Calculated properties

* WPt<sub>3</sub> (100) [Pmmn, no. 59], 9.1 Å film: PET-OMAD-S (machine-learned potential) surface energy σ 2.09 J/m2